transition-state theory on HSE06-D3(BJ)//r2SCAN+rVV10 predicts that tris(acetylacetonato)ruthenium adsorbed on amorphous HfO₂ with 6.7×10¹⁴ OH/cm² (surface cell area 2.39 nm²) (remark: not checked against measurements; one patch of a glass that a learned potential made) has an Arrhenius activation energy of molecular desorption at 250 °C of 1.75 eV, a base-10 logarithm of the rate constant for desorption of the intact molecule in s⁻¹ at 150 °C of 0.1, a base-10 logarithm of the rate constant for desorption of the intact molecule in s⁻¹ at 250 °C of 4.1, a base-10 logarithm of the rate constant for desorption of the intact molecule in s⁻¹ at 350 °C of 6.8 and a base-10 logarithm of the rate constant for desorption of the intact molecule in s⁻¹ at 450 °C of 8.7. transition-state theory on r2SCAN+rVV10 gives MoCl5 adsorbed on a full inhibitor layer of aniline (bound by aniline → C6H6N* + ½ H2; 4.0 per nm²), less one molecule per cell, on (2×2) oxygen-covered Ru(0001) surface (¼ ML in threefold hcp sites) (surface cell area 1.76 nm²) (remark: not checked against measurements; with estimated vibrations) an Arrhenius activation energy of molecular desorption at 400 °C of 3.62 eV, a log10 of the prefactor of molecular desorption in s⁻¹ at 400 °C of 18.8, a base-10 logarithm of the rate constant for desorption of the intact molecule in s⁻¹ at 250 °C of -16.1, a base-10 logarithm of the rate constant for desorption of the intact molecule in s⁻¹ at 400 °C of -8.3 and a base-10 logarithm of the rate constant for desorption of the intact molecule in s⁻¹ at 550 °C of -3.4. transition-state theory on HSE06-D3(BJ)//r2SCAN+rVV10 gives HCl adsorbed on a full inhibitor layer of acetic acid (bound by AcOH + OH* → C2H3O2* + H2O; 0.7 per nm²) on methylated amorphous SiO2 (a model of SiOCH), with 2.8 Si-CH3 and 1.4 OH per nm² (1.45 nm² cell) (remark: r2SCAN+rVV10 missed its lab check on layers' densities and losses; one patch of a glass that a learned potential made; the slab may have a lower form) an Arrhenius activation energy of molecular desorption at 250 °C of 0.31 eV, a base-10 logarithm of the rate constant for desorption of the intact molecule in s⁻¹ at 150 °C of 11.0, a base-10 logarithm of the rate constant for desorption of the intact molecule in s⁻¹ at 250 °C of 11.7, a base-10 logarithm of the rate constant for desorption of the intact molecule in s⁻¹ at 350 °C of 12.2 and a base-10 logarithm of the rate constant for desorption of the intact molecule in s⁻¹ at 450 °C of 12.5. transition-state theory on optB88-vdW//r2SCAN+rVV10 gives MoF6 adsorbed on a full inhibitor layer of butylphosphonic acid (bound by BuPO3H2 → PC4H10O3* + ½ H2; 5.4 per nm²), less one molecule per cell, on clean W(110) (surface cell area 1.48 nm²) (remark: not checked against measurements; the reference layer relaxed to a lower form; with estimated vibrations) an Arrhenius activation energy of molecular desorption at 400 °C of 3.12 eV, a base-10 logarithm of the rate constant for desorption of the intact molecule in s⁻¹ at 250 °C of -13.5, a base-10 logarithm of the rate constant for desorption of the intact molecule in s⁻¹ at 400 °C of -6.8 and a base-10 logarithm of the rate constant for desorption of the intact molecule in s⁻¹ at 550 °C of -2.6. transition-state theory on optB88-vdW//r2SCAN+rVV10 predicts that Mo(C6H6)2 adsorbed on bare TaN(100) (cubic, distorted) (surface cell area 1.54 nm²) (remark: not checked against measurements; a lower, reacted state exists; a structure isn't fully relaxed; its electronic state is in doubt; the ideal slab's distortion is peculiar to this cell) has an Arrhenius activation energy of molecular desorption at 250 °C of 0.93 eV, a base-10 logarithm of the rate constant for desorption of the intact molecule in s⁻¹ at 150 °C of 5.5, a base-10 logarithm of the rate constant for desorption of the intact molecule in s⁻¹ at 250 °C of 7.6, a base-10 logarithm of the rate constant for desorption of the intact molecule in s⁻¹ at 350 °C of 9.0 and a base-10 logarithm of the rate constant for desorption of the intact molecule in s⁻¹ at 450 °C of 10.0. transition-state theory on optB88-vdW//r2SCAN+rVV10 gives H2 adsorbed on a full inhibitor layer of 1-hexyne (bound by BuCCH → C6H9* + ½ H2; 5.6 per nm²) on bare TiN(100) slab (surface cell area 1.78 nm²) (remark: r2SCAN+rVV10 missed its lab check on layers' densities and losses; may be too slow, as its settled product isn't used) an Arrhenius activation energy of molecular desorption at 250 °C of 0.19 eV, a base-10 logarithm of the rate constant for desorption of the intact molecule in s⁻¹ at 150 °C of 12.4 and a base-10 logarithm of the rate constant for desorption of the intact molecule in s⁻¹ at 250 °C of 12.9. transition-state theory on rev-vdW-DF2//r2SCAN+rVV10 gives RuO4 adsorbed on NH₂/H-terminated Si(100)-(2×1) (one of each per dimer, all NH₂ on the same side of the dimer row) (surface cell area 1.18 nm²) (remark: not checked against measurements; a lower, reacted state exists; an electron probably moves on adsorption) an Arrhenius activation energy of molecular desorption at 250 °C of 0.58 eV, a base-10 logarithm of the rate constant for desorption of the intact molecule in s⁻¹ at 150 °C of 7.8, a base-10 logarithm of the rate constant for desorption of the intact molecule in s⁻¹ at 250 °C of 9.1, a base-10 logarithm of the rate constant for desorption of the intact molecule in s⁻¹ at 350 °C of 10.0 and a base-10 logarithm of the rate constant for desorption of the intact molecule in s⁻¹ at 450 °C of 10.6. transition-state theory on r2SCAN+rVV10 gives (cyclopentadienyl)indium adsorbed on a full inhibitor layer of aniline (bound by aniline → C6H6N* + ½ H2; 2.6 per nm²), less one molecule per cell, on clean Mo(110) (surface cell area 1.54 nm²) (remark: not checked against measurements; with estimated vibrations) an Arrhenius activation energy of molecular desorption at 250 °C of 1.93 eV, a log10 of the prefactor of molecular desorption in s⁻¹ at 250 °C of 17.5, a base-10 logarithm of the rate constant for desorption of the intact molecule in s⁻¹ at 150 °C of -5.5, a base-10 logarithm of the rate constant for desorption of the intact molecule in s⁻¹ at 250 °C of -1.1 and a base-10 logarithm of the rate constant for desorption of the intact molecule in s⁻¹ at 350 °C of 1.9. transition-state theory on r2SCAN+rVV10 gives hydridodimethylaluminium adsorbed on a full inhibitor layer of aniline (bound by aniline → C6H6N* + ½ H2; 5.4 per nm²), less one molecule per cell, on clean Cu(111) (surface cell area 1.48 nm²) (remark: not checked against measurements; with estimated vibrations) an Arrhenius activation energy of molecular desorption at 250 °C of 0.52 eV, a log10 of the prefactor of molecular desorption in s⁻¹ at 250 °C of 16.3, a base-10 logarithm of the rate constant for desorption of the intact molecule in s⁻¹ at 150 °C of 10.1, a base-10 logarithm of the rate constant for desorption of the intact molecule in s⁻¹ at 250 °C of 11.3 and a base-10 logarithm of the rate constant for desorption of the intact molecule in s⁻¹ at 350 °C of 12.1. transition-state theory on rev-vdW-DF2//r2SCAN+rVV10 gives tricarbonyl(trimethylenemethane)ruthenium adsorbed on a full inhibitor layer of phenol (bound by phenol → C6H5O* + H*; 1.7 per nm²), less one molecule per cell, on amorphous Si₃N₄ film surface with NH₂ and NH site densities of 4.3 and 4.3 nm⁻², respectively (surface cell area 1.16 nm²) (remark: not checked against measurements; one patch of a glass that a learned potential made; the slab has a lower form; with estimated vibrations) an Arrhenius activation energy of molecular desorption at 250 °C of 0.54 eV, a base-10 logarithm of the rate constant for desorption of the intact molecule in s⁻¹ at 150 °C of 11.1 and a base-10 logarithm of the rate constant for desorption of the intact molecule in s⁻¹ at 250 °C of 12.4.